compound & symmetry & system & theory & calculated band gap E$_g$ [eV] \\
\hline
SrCoSi & P4/nmm & - & HSEsol & 0.0 \\
ZrCuAl & P-62m & - & r²SCAN & 0.0 \\
V2WMo2 & R-3m & - & HSE06 & 0.0 \\
MoReS$_4$ & C2/m & - & HSE06+D3(BJ) & 0.0 \\
Pt$_3$GeBi$_5$ & - & (10-10) film, slab thickness of about 11 Å, indexed in the ordered cell, Bi atoms nearest the surface replaced with As & TASK & 0.0 \\
Ta2Nb2C3 & R-3m & (11-20) surface, 7.8 Å film & HSE06 & 0.0 \\
ZrS$_2$I$_2$ & C2/m & sheet, 4-layer-thick film & LDA & 1.2 \\
Co$_3$PtNi$_2$ & - & (001) film, ca. 10 Å thick & HSE06 & 0.0 \\
VCr$_4$Mo$_2$ & C2/m & - & AM05 & 0.0 \\
CaSn2S3 & I4/mmm & (110) surface, 8.6 Å film & HSEsol & 1.1 \\
CoOsF$_6$ & R$\bar{3}$ & (11$\bar{2}$0)-oriented surface, film 5.2 angstroms in thickness & HISS & 3.7 \\
LaScPt$_2$Ge$_2$ & P$\bar{3}$m1 & (10$\bar{1}$0)-oriented surface, film 15.1 angstroms in thickness & vdW-DF-C09 & 0.0 \\